Calculated properties

PBEsol+D3 predicts that Mg2 Pb1 Te4 Zn1 (Pm) (+1.5% uniaxial strain along [100], other dimensions held) has a calculated band gap of 0.68 eV.
HISS gives Al2 Fe1 Ir2 Mn1 Nb2 (P$\bar{4}$m2) (+1.5% biaxial strain in the (001) plane) (remark: doubtful: the cells may be in different spin or electronic states, so their differences needn't come from the stated change) a calculated band gap of 0.00 eV.
GW (G₀W₀@HSE06) gives Al3 Ga3 In2 N8 (P3m1) a calculated band gap of 2.52 eV.
MACE-MPA-0 (machine-learned potential) gives Nb1 Ni5 (C2/m) a shear modulus (Hill average) of 87.53 GPa, a Young's modulus (Hill average) of 230.9 GPa, a Poisson's ratio (Hill average) of 0.319, a longitudinal speed of sound in a polycrystal of 6.080 km/s, a transverse speed of sound in a polycrystal of 3.135 km/s and an elastic Debye temperature of 456.4 K.